Calculated properties

## V2N (divanadium nitride) (P-31m), vacancy-mediated migration of tungsten, on the V sublattice, in a pair with one V vacancy
RPBE on r2SCAN geometries results
remark: not checked against measurements; a lower path may be missing; activation energies built on it missed their lab check
migration barrier in all three dimensions: 3.32 eV
maximum saddle-point energy of the dopant-moving jumps, with the lowest dopant–vacancy pair as zero: 2.91 eV

## gaseous Hf(OtBu)3⁻, singlet, anion of: tris(tert-butoxo)hafnium
ωB97X-D3(BJ) results
center–ligand internuclear distance R(Hf–O): 1.958 Å
θ(O–Hf–O): 120 °

## amorphous In-Ga-Zn-O (In:Ga:Zn = 1:2:1), Zn atom (bonded to 4 O; to 5 O without the defect; 2.53 Å from the defect) at an O vacancy holding one H (charge -1; as H on metal; the missing O was bonded to 1 In, 1 Ga and 1 Zn; nearest metals Ga at 1.7 Å, In at 2.1 Å, Zn at 2.5 Å, Ga at 2.9 Å and Ga at 3.1 Å)
r2SCAN meta-GGA results
remark: such values missed their lab check; a learned potential made the glass; it may ionize in a larger cell; metals trap two of the electrons, and in HSE06 such forms are almost never as stable as charge +1
nuclear quadrupole coupling constant C_Q of ⁶⁷Zn: -31.8 MHz
electric field gradient asymmetry parameter: 0.86

## the gas-phase reaction ZnMe(iBu) → ZnMe + iBu
PBE0-D3(BJ) results
remark: the same calculation in ωB97M-V missed its lab check
reaction enthalpy for bond cleavage at 298 K: 277.2 kJ/mol
reaction entropy ΔSr (298 K, 1 bar): 167 J/(mol K)

## w-AlN:La with La at 33.3% of cation sites, (0001) film, biaxial strain ε = -2%, one quasi-random cation arrangement in an Al32La16N48 cell
r2SCAN+rVV10 results
crystal volume per cation-sublattice site: 26.06 Å^3
ratio of the c to the a lattice parameter: 1.660
mean wurtzite internal parameter u: 0.3758
mean of the two in-plane normal stresses (positive in tension): -4.9 GPa

## wurtzite gallium mononitride (P6_3mc), gallium monovacancy neighboring a nitrogen monovacancy (V_Ga–V_N), ground-state structure at each charge state q
r2SCAN meta-GGA results
remark: not checked against measurements
V_rel (q = 0): 7.5 Å^3
dE_f/dε for biaxial strain in the (001) plane, tension positive, q = 0: -144 meV/%
minimum ∂E_form/∂ε over orientations, uniaxial tension along [100] with lateral relaxation, charge state 0: -68 meV/%
rate of change of the formation energy with uniaxial-stress tensile strain along [100], q = 0, highest value over orientations: -39 meV/%

## monoclinic zirconium(IV) oxide, nitrogen interstitial (N_i), charge -2, spin 1/2, about C1 symmetry, nucleus: Zr with 7 O at 2.08 to 2.40 Å and 1 N at 2.12 Å, 2.12 Å from the atom with the most spin
DD-PBE0 on HSE06 geometries results
remark: this charge is never the stable one; the isotropic part is numerically unsure by about 3 MHz; the isotropic part lacks core polarization
isotropic component of the ⁹¹Zr hyperfine tensor: 11.8 MHz

## fluorinated β-Ga2O3(010), with 2.9 terminal F and 8.7 bridging F per nm², surface O atom (bonded to 4 Ga; 2.9 Å below the surface's top heavy atom; one of 4 alike)
r2SCAN on r2SCAN+rVV10 geometries results
remark: the surface is metastable, as it has a lower form
net Bader charge of the oxygen atom in the ground state: -1.29 e
Bader atomic charge q(O) in the core-hole final state, hole charge counted: -0.80 e

## oxygen vacancy in amorphous gallium–zinc oxide (Ga:Zn atomic ratio 1:5), 150-atom cell, configuration 2, Fermi energy at the conduction band edge, ½O2 reference
HSE06 (relaxed in HSE06) results
remark: a learned potential made the glass; not checked against measurements
E_f at the most stable site (q = +2): 2.75 eV

## the gas-phase dissociative ionization e⁻ + RuF2(CO)2 → RuF(CO)2⁺ + F + 2 e⁻
ωB97M-V//ωB97X-D3(BJ) results
remark: not checked against measurements; a ground state's spin is unsure
thermodynamic threshold energy at 0 K: 12.27 eV

## amorphous Al2O3 with 7.2 OH per nm², Cl atom (bonded to Sn; Cl-Sn 2.39 Å; one of 2 alike) of intact adsorbed SnCl4, coverage 0.90 per nm²
r2SCAN on r2SCAN+rVV10 geometries results
remark: one small patch, and a learned potential made the glass; the surface is metastable, as it has a lower form
net Bader charge of the chlorine atom in the ground state: -0.60 e
Bader atomic charge q(Cl) in the core-hole final state, hole charge counted: 0.06 e
Bader electrons gained by the adsorbate upon core-hole creation (overestimates the charge transfer): 0.17

## gaseous FeCl(CO)3, name: tricarbonylchloroiron
ωB97X-D3(BJ) results
remark: a ground state's spin is unsure
vibrational zero-point energy: 0.718 eV
harmonic frequency of the softest vibrational mode: 51 cm^-1
highest harmonic vibrational frequency: 2246 cm^-1

## the aqueous cleavage of the Si-O bond of Si(OH)2(O⁻)-OSiH3 (a cluster model of SiO2 in an alkali) by OH⁻, 3 further explicit waters, etchant at 1 mol/L, associative path
LC-ωPBE-D3(BJ)/SMD//B3LYP-D4 results
remark: this method missed its lab check; continuum solvation is poor at so high a charge
activation free energy at 25 °C (largest rise from the reactants or any earlier minimum): 61.0 kJ/mol
base-10 logarithm of the per-bond Eyring rate in s⁻¹ at 25 °C and an etchant concentration of 1 mol L⁻¹: 2.1

## a-InZnO (In:Zn = 2:1), O atom (bonded to 3 In and 1 Zn at 2.04 to 2.24 Å), quenched structure 1, no defects
HSE06 on r2SCAN geometries results
remark: such values missed their lab check; a learned potential made the glass
NQCC C_Q for ¹⁷O: 3.04 MHz

## polar orthorhombic ZrO2 whose cation sites are 12.5% Al and 6.25% Si, with 3.12% of the O sites vacant to compensate, zero stress, one Zr26Al4Si2O62 special quasirandom structure (SQS)
DFT (PBEsol) results
remark: not checked against measurements; the polar phase is strongly distorted; uncertain, as one strain is very soft
VRH bulk modulus: 159 GPa
Hill shear modulus, GH: 57 GPa

## Ti(CH3CH(CH3)O)4 adsorbed on N/Ti-terminated TiN(100)
optB88-vdW//rev-vdW-DF2 results
remark: the same calculation in rev-vdW-DF2 missed its lab check
adsorption energy, with more negative values meaning stronger binding: -4.37 eV
E_f (vs. Ti(s), CH4(g), H2O(g), H2(g)): -0.58 eV